[transition-state theory on r2SCAN+rVV10] amorphous SiO2 with 4.1 OH/nm², WCl5 adsorbed on a full inhibitor layer of bis(dimethylamino)dimethylsilane (bound by SiMe2(NMe2)2 + H* → SiC4H12N* + C2H7N; 2.1 per nm²), less one molecule per cell,, 1.45 nm² cell, gas at 10 Pa (remark: not checked against measurements; a better pose may have been missed; one patch of a glass that a learned potential made; the reference layer relaxed to a lower form; the slab has a lower form; with estimated vibrations): log10 of the equilibrium fractional coverage by the intact molecule, ignoring reactions (400 °C) = -6.8
[r²SCAN] amorphous mixed oxide of indium, gallium and zinc in the atomic proportions 1:1:4, O atom (bonded to 2 In and 2 Zn; 2.93 Å from the defect) at interstitial H (charge -1; as H on metal; nearest metals Zn at 1.7 Å, In at 1.9 Å, Zn at 2.5 Å, In at 2.9 Å and Zn at 3.2 Å) (remark: not checked against measurements; a learned potential made the glass; usually not the lowest form at this charge; without the cell's charged background, about 0.2 eV higher per unit of positive charge; with the core hole its sign may differ): initial-state O 1s binding-energy shift (relative to its element's mean in the defect-free film) = -0.57 eV, initial-state O 1s binding-energy shift (relative to the same atom without the defect) = -0.20 eV